Simulation summary

Formula; System; Method; Defect bond length d_B-N (shortest) [Å]; net spin magnetic moment [Bohr magnetons]
wurtzite aluminum nitride; Li–B complex (Li(Al)–B(Al)), charge -2, C1 symmetry; DFT-r2SCAN; 1.542; 0